First-principles data

With r²SCAN on HSE06 geometries, we obtain for Li on Ga's site next to P on N's site in wurtzite GaN (P63mc) (charge +1, spin 1/2, about C1 symmetry, nucleus: Ga with 3 N at 1.92 to 1.95 Å and 1 P at 2.33 Å, 2.33 Å from the atom with the most spin, mean of 2 alike) (remark: this charge is never the stable one; the isotropic part lacks core polarization; in a test radical the isotropic part was over 25% off the all-electron value) a ⁶⁹Ga isotropic hyperfine coupling of 1.72 MHz and a ⁶⁹Ga anisotropic hyperfine parameter b (A∥ = a + 2b) of 10.6 MHz.
Calculations on an additional Ag atom in organosilicate glass (SiCOH) containing one CH3 group for every three Si (charge 0, mean over cells' lowest sites) with r2SCAN meta-GGA (remark: the glass is a bond-switching model) yield an Ag Bader charge of 0.08 e and a total magnetic moment of 1 Bohr magnetons.
Calculations on the reaction N-H* + N-Ti(NH2)3* → (N)2Ti(NH2)2* + NH3 (condensation; following N-H* + TiCl4 → N-TiCl3* + HCl and then N-TiCl3* + NH3 → N-TiCl2(NH2)* + HCl and then N-TiCl2(NH2)* + NH3 → N-TiCl(NH2)2* + HCl and then N-TiCl(NH2)2* + NH3 → N-Ti(NH2)3* + HCl; the grafted Ti is bonded to one NH and one NH2 of the surface) on (NH₂ + H)/AlN(101̄0) at a coverage of one NH₂ on each surface Al and one H on each surface N (0.93 nm² cell) with transition-state theory on r²SCAN+rVV10 (remark: not checked against measurements; the products lie above the transition state) yield a log10 of the barrier-crossing rate constant (k in s⁻¹) at 100 °C of 7.8, a log10 of the barrier-crossing rate constant (k in s⁻¹) at 200 °C of 8.7, a log10 of the barrier-crossing rate constant (k in s⁻¹) at 300 °C of 9.2 and a log10 of the barrier-crossing rate constant (k in s⁻¹) at 400 °C of 9.6.
With LC-ωPBE-D3(BJ)/SMD//B3LYP-D4, we obtain for the aqueous reaction of H₂SO₅ with Ge(GeH₃)₂(OH)-GeH₃ (a model cluster for germanium) that oxidizes the Ge–Ge bond (3 further explicit waters, etchant at 1 mol/L, its parts already together, one-step oxidation) (remark: this method missed its lab check; B3LYP-D4 and ωB97M-V disagree, so the saddle may be misplaced; ωB97M-V's barriers for Ge and SiGe are far above those from measured etch rates) a Gibbs energy of activation at 25 °C taken as the largest increase from the reactants or any preceding minimum of 129.1 kJ/mol and a common logarithm of the transition-state theory (TST) rate per bond per second with 1 molar pre-associated etchant at 25 °C of -9.8.
Calculations on the product complex of the gas-phase ligand exchange HfF4 + Ga(CH3)3 → Hf(CH3)F3 + Ga(CH3)2F (singlet) with r²SCAN-D4//ωB97X-D3(BJ) (remark: not checked against measurements) yield a relative enthalpy at 298 K (vs. separated reactants) of -66.2 kJ/mol.
Calculations on Pt on Si's site with added H near the interface of SiO2 on Si0.75Ge0.25(001) strained to Si (3.4 Å into the Si0.75Ge0.25 from interface 1) with HSE06 hybrid DFT (remark: one site in one model; not checked against measurements) yield a defect transition level (0/-1) above EV of Si₀.₇₅Ge₀.₂₅ of 0.22 eV.
Calculations on a nearest-neighbor Fᵢ–Mg_Si pair in 4H-CSi (in its lowest form at each charge) with HSE06 hybrid DFT (remark: not checked against measurements) yield a lowest principal value of the elastic dipole tensor for q = -1, EF = E_VBM (positive = expansive) of 17.7 eV, an intermediate principal value of the force dipole tensor (elastic dipole, positive for dilation of the crystal) in the -1 charge state, EF at the valence band top of 18.1 eV and a P1 in the -1 charge state for EF = Ev (elastic dipole principal values ordered P1 ≥ P2 ≥ P3, positive for dilatation of the crystal) of 33.8 eV.
With rev-vdW-DF2, we obtain for an ordered monolayer of the phosphonic acid C8H19O3P (R-PO(OH)2 → RPO3H* + ½ H2, R = octyl) on clean Al(111) single-crystal surface (4.15 molecules per nm², 2 per cell) (remark: this kind of calculation missed its lab check; such tilts were far too large) an average tail tilt angle from the surface normal of 41.5 degrees.
Calculations on a hydroxyl's O at interstitial H (charge -1; with two electrons trapped on metals) in amorphous Ga-Zn oxide (Ga:Zn = 5:1) with LAK on r²SCAN geometries (remark: such values missed their lab check; a learned potential made the glass; some sites may ionize in a larger cell; some sites aren't minima in HSE06; most sites include a lasting rearrangement of the glass) yield an average absolute ¹⁷O quadrupole coupling constant C_Q for 36 sites of 6.39 MHz, a lower end of the range of ¹⁷O C_Q magnitudes across 36 sites of 3.53 MHz, an upper end of the range of ¹⁷O C_Q magnitudes across 36 sites of 7.76 MHz, a ¹⁷O C_Q magnitude std. dev. (1σ, 36 sites) of 1.09 MHz, an average absolute quadrupolar coupling constant C_Q of O-17, 20 sites bonded to 2 Ga of 6.64 MHz and a mean absolute nuclear quadrupole coupling constant C_Q of oxygen-17 across the 6 sites bonded to 2 gallium and 1 zinc neighbours of 5.02 MHz.
With DD-r²SCAN, we obtain for the N_O defect in rutile O₂Sn (P4₂/mnm) (net spin 0 μB at charge +5 and 1 μB at charge +4) (remark: it has rearranged away from the named sites; the same atoms are lower as another defect; an unsure charge correction; such values missed their lab check) a classical (Franck-Condon) emission energy for radiative electron capture at charge +5 of 1.63 eV and a vertical valence-band-to-defect transition energy, initial charge +5 of 2.36 eV.
With rev-vdW-DF2, we obtain for the CH₃OH* → CH₃O* + H* step on the (0001) facet of Ru precovered with 1.3 DMBD per nm² (1.59 nm² cell, dmbd: 2,3-dimethylbutadiene) (remark: this method missed its lab check on clean surfaces' barriers; any barrier to entering the layer is left out) a saddle-point energy with respect to the gaseous reactant of -0.07 eV.
Calculations on I-covered (11.5 per nm²) rearranged C54-TiSi₂(001), starting from the bare surface (1.57 nm² cell) with r²SCAN+rVV10 (remark: a rebuilt layer, which a real surface needn't reach) yield an average Bader charge, before surface modification, on surface Si atoms that receive 1 added I of -0.65 e, a mean Bader charge of surface Si bonded to 1 added I, after modification of -0.09 e, a mean length of the intact back bonds to Si, Ti before the modification (surface Si bonded to 1 I of the added atoms) of 2.591 Å and a mean length of the intact back bonds to Si, Ti after the modification (surface Si bonded to 1 I of the added atoms) of 2.605 Å.